According to PET-MAD-S 1.6 (machine-learned potential), ZrNbMoP₃ (R3, no. 146) has a C44 of 165.3 GPa, a Voigt-Reuss-Hill Poisson ratio ν_VRH of 0.209, a longitudinal wave velocity of the polycrystalline aggregate of 6.923 km/s, a speed of sound (shear waves, polycrystal) of 4.197 km/s and a θ_D from the mean sound velocity of 546.6 K.

At the PET-OMat-S (machine-learned potential) level, In₄GeS₃ (I4/mmm, no. 139) (+2% uniaxial strain along [100], other dimensions held) shows an elastic strain energy of 2.730 meV per atom and a longitudinal stress in uniaxial tension (+) or compression (−) of 1.813 GPa.

At the AM05 level, Zr₂InN (R3m, no. 160) shows a density of states N(E) averaged over approximately E_F ± 0.2 eV of 0.442 states/eV per atom and an average Fermi velocity of 3.859 10⁵ m/s.

At the r²SCANh level, B3As2Sb (Imm2) (-2.4% biaxial strain in the (010) plane) shows a calculated smallest valence-to-conduction band gap at the same k-point of 1.663 eV.

According to MACE-MPA-0 (machine-learned potential), Ti₃Rh₂Ag (P4/mmm, no. 123) has a lowest optical phonon frequency at Γ (imaginary shown as negative) of 71.03 cm-1.

At the LDA level, Nb₂MoRu (P4/mmm, no. 123) shows a lowest optical phonon frequency at Γ (imaginary shown as negative) of 149.4 cm-1.

According to PBEsol, Ni3S2 (R32) has a lowest optical phonon frequency at Γ (imaginary shown as negative) of 195.6 cm-1.

According to HISS, RuNiCu₂Al₄ (Pmmm, no. 47) has a calculated band gap of 0.00 eV.

According to HSE06+BSE, ZrSi2O6 (P-31m) (on the lattice of ZrGe2O6) has a binding energy E_bind of the lowest momentum-direct exciton of 0.757 eV, an energy of the lowest optically active exciton of 4.299 eV and an index of refraction n at a wavelength of 589 nm accounting for electron-hole attraction of 2.083.

At the PET-OMAD-S+D3(BJ) (machine-learned potential) level, InGaAlAs₃ (C222₁, no. 20) shows a θ_D from the mean sound velocity of 285.8 K.

At the HSE06 level, W₄GaGe (P4/mmm, no. 123) shows a density of states N(E) averaged over approximately E_F ± 0.2 eV of 0.632 states/eV per atom.

According to HSE06, NiZnGa (P4₂/mmc, no. 131) has a volume of 15.0 Å³ per atom.

At the LMBJ level, CsYS2 (R-3m) shows a calculated smallest valence-to-conduction band gap at the same k-point of 3.659 eV.

According to HSE06, ZnPd₃ (I4/mmm, no. 139) has a lowest optical phonon frequency at Γ (imaginary shown as negative) of 127.9 cm-1.

At the PBEsol level, MgInCu (P4/nmm, no. 129) (remark: without LO-TO splitting) shows a highest-frequency Γ mode without LO–TO splitting of 247 cm-1.

At the PBEsol level, Ga₇NSb₆ (I4̄m2, no. 119) shows a density of states N(E) averaged over approximately E_F ± 0.4 eV of 0.147 states/eV per atom.

According to r²SCAN+rVV10, RuCuAl₂ (Cmmm, no. 65) has a density of states N(E) averaged over approximately E_F ± 0.2 eV of 0.354 states/eV per atom.

At the HSE06+BSE level, Ba₂YSbO₆ (R3̄, no. 148) (on the lattice of Ba2BiSbO6) shows a binding energy E_bind of the lowest momentum-direct exciton of 0.707 eV and an index of refraction n at a wavelength of 589 nm accounting for electron-hole attraction of 2.048.

At the SCAN+rVV10 level, ordered Sn₁.₅Si₁.₅Pb (P3m1, no. 156) shows a formation energy per atom of 0.29 eV/atom.

At the HSE06+D3(BJ) level, ScClI₂ (Cm, no. 8) shows a calculated band gap of 3.39 eV.

At the r²SCAN+D4 level, InSBr (Pmn21) shows a calculated band gap of 2.02 eV.

At the PBEsol level, KRbPdO₂ (C2/m, no. 12) (remark: without LO-TO splitting) shows a highest-frequency Γ mode without LO–TO splitting of 523 cm-1.

According to r2SCAN, SrCuP (P6̄m2, no. 187) (remark: without LO-TO splitting) has a highest-frequency Γ mode without LO–TO splitting of 263 cm-1.

According to r2SCAN, NaTlZnS₂ (C2/m, no. 12) (on the lattice of NaTlCdS2) has a lowest optical phonon frequency at Γ (imaginary shown as negative) of 32.66 cm-1, an average ε_∞ of 5.214 and a n_avg (long-wavelength limit, mean over directions) of 2.283.

At the HSE03 level, Nb₅Mn (P4/mmm, no. 123) shows a calculated band gap of 0.00 eV.

At the TM level, La₆Sb₃Se₂S (C2/m, no. 12) shows a density of states N(E) averaged over approximately E_F ± 0.4 eV of 0.436 states/eV per atom.

Experimentally, Sb2S3 (amorphous) has a formation enthalpy of -147 kJ/mol, or -0.305 eV/atom (298 K). According to r2SCAN, Sb₂S₃ (antimony sulfide) (Fdd2, no. 43) (remark: doubtful: it relaxed to a cell whose proportions differ from the given one's by over 8%) has a formation energy per atom of -0.19 eV/atom.

According to PBEsol, Ca₂RhPt₃ (R3̄m, no. 166) has a C33 of 261.4 GPa, a C44 of 63.85 GPa, a Voigt-Reuss-Hill Poisson ratio ν_VRH of 0.293, a longitudinal wave velocity of the polycrystalline aggregate of 4.585 km/s, a speed of sound (shear waves, polycrystal) of 2.482 km/s and a θ_D from the mean sound velocity of 314.7 K.

According to PET-OMat-S (machine-learned potential), NbWRu6Si4 (I4/mmm) (at 4 GPa) has a lowest optical phonon frequency at Γ (imaginary shown as negative) of 66.86 cm-1.

At the SevenNet-0 (machine-learned potential) level, WMoRu₅Ir (Amm2, no. 38) (remark: without LO-TO splitting) shows a highest-frequency Γ mode without LO–TO splitting of 213 cm-1.

According to PBEsol, SnGeSi₂O₈ (Cmm2, no. 35) has a speed of sound (shear waves, polycrystal) of 5.074 km/s and a θ_D from the mean sound velocity of 799.1 K.

At the HSE06 level, ZnHgSTe (Pmm2) shows a volume of 27.0 Å³ per atom.